DFT results

compound  space group  functional  ⟨V$_{Bader}$⟩(Ga) [Å³]  ⟨V$_{Bader}$⟩(Br) [Å³]  ⟨V$_{Bader}$⟩(Cl) [Å³]
Ga$_{2}$Br$_{2}$Cl  P$\bar{1}$  r2SCAN+rVV10  17.3  36.1  29.9